Computed values

Within PBEsol, AgHg$_{2}$InSe$_{4}$ (I$\bar{4}$2m, no. 121) is found to have a frequency of the lowest Γ-point optical mode (negative values denote imaginary frequencies) of 23.56 cm-1. CsCuSe (Cmcm, no. 63) (+2.4% uniaxial strain along [100], other dimensions held) was studied in LDA, where its frequency of the lowest Γ-point optical mode (negative values denote imaginary frequencies) equals 20.85 cm-1.